First-principles data

Q: What does HISS give for an As dangling bond (backed by two Ga and one Al) near the interface of Al2O3 on As-terminated GaAs(001) (1.0 Å into the GaAs from interface 2, the lower As-terminated (001) face of GaAs against Al2O3, total charge 0, reaction: As• + H2 → As-H + H) (remark: one path at one site in one model; the released atom ends up bonded, not free; not checked against measurements)?
A: The energy of the initial state relative to the neutral passivated site alone and a free H atom is -1.47 eV and the energy of the transition state relative to the neutral passivated site alone and a free H atom is -0.80 eV.